r2SCAN+rVV10 run on Ag3PbCl8 (Cm) finished: states at the Fermi level per eV per atom of its element (Ag 4d) = 0.49, states at the Fermi level per eV per atom of its element (Pb 6s) = 0.043, states at the Fermi level per eV per atom of its element (Pb 6p) = 0.029, states at the Fermi level per eV per atom of its element (Cl 3p) = 0.36
r2SCAN+rVV10 shifted to the HSE06 gap run on Au2SeBr3 (P-1) finished: refractive index at 589 nm (at 29° from c) = 2.50, refractive index at 589 nm (at 52° from a) = 2.45, refractive index at 589 nm (at 41° from b) = 3.06